Simulation summary

Within r2SCAN, tetragonal ordered SrIn$_{0.5}$Al$_{3.5}$ (P$\bar{4}$m2) (remark: metallic, and in good metals electrons carry most of the heat) is found to have a Pugh ratio (K/G) of 1.83, a compressional wave velocity of 5.28 km/s, a shear sound velocity of 2.97 km/s, an average speed of sound of 3.30 km/s, a T$_{Debye}$ of 345 K and an amorphous limit of the lattice thermal conductivity of 0.77 W m⁻¹ K⁻¹.
tetragonal YAuGa$_3$ (I$\bar{4}$m2) was studied in r2SCAN, where its V/N equals 19 Å³/atom.